{"formula": "monoclinic Rb2Zn2OS2", "sg": "C2/m", "case": "neutral vacancy on the O sublattice, relative to the pure elements, supercell of 28 atoms", "xc": "DFT-HSE06", "defect formation energy [eV]": 4.0}
{"formula": "hexagonal Sc3O", "sg": "P63/mcm", "case": "neutral C interstitial, supercell size: 24 atoms, chemical potential limit: Sc-rich", "xc": "AM05", "remark": "doubtful: it includes the strain energy of another functional's geometry", "defect formation energy [eV]": -1.2}
{"formula": "rhombohedral Si7C4Ge3", "sg": "R3", "case": "neutral vacancy on the C sublattice (site 2 of 2), relative to the pure elements, supercell of 42 atoms", "xc": "revTPSS", "remark": "doubtful: it includes the strain energy of another functional's geometry", "defect formation energy [eV]": 1.5}
{"formula": "Si4C3Ge", "sg": "Amm2", "case": "neutral Ge vacancy, 32-atom cell, from the pure elements", "xc": "DFT-PBEsol", "defect formation energy [eV]": -0.7}
{"formula": "tetragonal YNi2Al2", "sg": "I4/mmm", "case": "neutral Al-on-Ni antisite (4-fold site), relative to the pure elements, supercell of 30 atoms", "xc": "DFT-HSE06", "remark": "doubtful: it includes the strain energy of another functional's geometry", "defect formation energy [eV]": 0.4}
{"formula": "HgZn4S2Te3", "sg": "R3m", "case": "neutral Te-on-Hg antisite, 40-atom cell, from the pure elements", "xc": "DFT (LDA)", "remark": "doubtful: it includes the strain energy of another functional's geometry", "defect formation energy [eV]": 1.9}
{"formula": "tetragonal AgGa6Sn", "sg": "P4/mmm", "case": "neutral vacancy on the Ga sublattice (next to 2 Ag, 8 Ga and 2 Sn), relative to the pure elements, supercell of 32 atoms", "xc": "vdW-DF2", "remark": "doubtful: it includes the strain energy of another functional's geometry", "defect formation energy [eV]": -0.8}
{"formula": "hexagonal Zr4C3Si", "sg": "P63/mmc", "case": "neutral C self-interstitial, relative to the pure elements, supercell of 64 atoms", "xc": "r2SCAN+D3(BJ)-ATM", "remark": "doubtful", "defect formation energy [eV]": 0.8}